Computed values

formula	space group	theory	result	measured
elpasolite K2LiAlF6	-	DFT-r2SCAN	density ρ 3.15 g/cc; decomposition energy ΔE_d (compound minus competing phases) -34 meV per atom; cohesive energy per atom 4.71 eV per atom	K2LiAlF6 (high-temperature form, P3m1): density = 2.996 g/cm³ (single crystal, directly measured density)
RbAgBi3	I4mm	DFT-r2SCAN	density ρ 7.95 g/cc; decomposition energy ΔE_d (compound minus competing phases) 65 meV per atom; cohesive energy per atom 2.24 eV per atom; electronic density of states at the Fermi level N(E_F) 0.30 per eV per atom	-